Simulation summary

r2SCAN meta-GGA predicts that ThRu2Si2 (I4/mmm) has a D(EF) with spin-orbit interaction of 0.46 per eV per atom.
r2SCAN+rVV10 predicts that Ti₂AsTe₂ (#166) has a D(EF) with spin-orbit interaction of 0.46 per eV per atom.
r2SCAN meta-GGA predicts that MnSnSb2O8 (Cmmm) has a D(EF) with spin-orbit interaction of 0.13 per eV per atom.
r2SCAN+rVV10 predicts that Ba₃Sr₂Au₄Zn₂ (#164) has a D(EF) with spin-orbit interaction of 0.63 per eV per atom.
r2SCAN+rVV10 gives Ca2LaIr (Cmcm) a D(EF) with spin-orbit interaction of 0.49 per eV per atom and a cohesive energy including spin-orbit coupling of 4.23 eV atom⁻¹.
r2SCAN meta-GGA predicts that D024 HfPd3 (P63/mmc) has a D(EF) with spin-orbit interaction of 0.15 per eV per atom.
r2SCAN meta-GGA predicts that LaSnO (#129) has a D(EF) with spin-orbit interaction of 0.22 per eV per atom.
r2SCAN meta-GGA predicts that C15 GdIr₂ has a D(EF) with spin-orbit interaction of 0.67 per eV per atom.